First-principles data

PBEsol+DMFT predicts that SrNbO₃ (Pnma, orthorhombic) has a largest lasting magnetic moment of any d shell in the paramagnetic regime of 0.194 μ_B, a maximum instantaneous local moment of a d shell of 1.494 μ_B and a m*/m_band of 1.237.

PBEsol+DMFT gives silicon on the phosphorus site in Sr₂CuP₂O₈ (C2/m, monoclinic) (1 in 4) (remark: not the ground state) a largest lasting magnetic moment of any d shell in the paramagnetic regime of 0.456 μ_B and a maximum instantaneous local moment of a d shell of 0.869 μ_B.

PBEsol+DMFT gives a neutral molybdenum-site vacancy in Mo₃S₃Br (R-3, rhombohedral) (28-atom cell) a largest lasting magnetic moment of any d shell in the paramagnetic regime of 0.206 μ_B and a maximum instantaneous local moment of a d shell of 1.758 μ_B.

PBEsol+DMFT predicts that the Zr₂V₃Ir (10-10) surface (P6₃/mmc, hexagonal) (4.4 Å film) has a largest lasting magnetic moment of any d shell in the paramagnetic regime of 0.527 μ_B, a maximum instantaneous local moment of a d shell of 1.977 μ_B and a m*/m_band of 1.283.

PBEsol+DMFT gives Fe substituting for Ni in Ni2B (I4/mcm) (1 in 16) a largest lasting magnetic moment of any d shell in the paramagnetic regime of 1.352 μ_B and a maximum instantaneous local moment of a d shell of 2.110 μ_B.

PBEsol+DMFT predicts that a neutral platinum-site vacancy in Zr₂FePtSb₂ (I-42d, tetragonal) (24-atom cell) has a largest lasting magnetic moment of any d shell in the paramagnetic regime of 0.068 μ_B and a maximum instantaneous local moment of a d shell of 1.680 μ_B.

PBEsol+DMFT gives the NbSiSb (100) surface (P4/nmm, tetragonal) (3.6 Å film) a largest lasting magnetic moment of any d shell in the paramagnetic regime of 0.467 μ_B, a maximum instantaneous local moment of a d shell of 1.843 μ_B and a m*/m_band of 1.297.

PBEsol+DMFT predicts that CrPt₅P (P4/mmm, tetragonal) has a largest lasting magnetic moment of any d shell in the paramagnetic regime of 3.651 μ_B and a maximum instantaneous local moment of a d shell of 3.861 μ_B.

PBEsol+DMFT gives Mn₅Fe₂Ni₃ (Cmmm, orthorhombic) a largest lasting magnetic moment of any d shell in the paramagnetic regime of 3.485 μ_B and a maximum instantaneous local moment of a d shell of 3.650 μ_B.

PBEsol+DMFT predicts that Ti substituting for Mg in chalcopyrite MgSiP2 (I-42d) (1 in 8) has a largest lasting magnetic moment of any d shell in the paramagnetic regime of 1.866 μ_B and a maximum instantaneous local moment of a d shell of 2.146 μ_B.

PBEsol+DMFT gives TiBi (P2₁3, cubic) a largest lasting magnetic moment of any d shell in the paramagnetic regime of 0.181 μ_B, a maximum instantaneous local moment of a d shell of 1.710 μ_B and a m*/m_band of 1.249.

PBEsol+DMFT predicts that neutral manganese on the palladium site (site 1 of 4) in Sc₂MnPd₉ (P4/mmm, tetragonal) (24-atom cell) has a largest lasting magnetic moment of any d shell in the paramagnetic regime of 4.064 μ_B and a maximum instantaneous local moment of a d shell of 4.140 μ_B.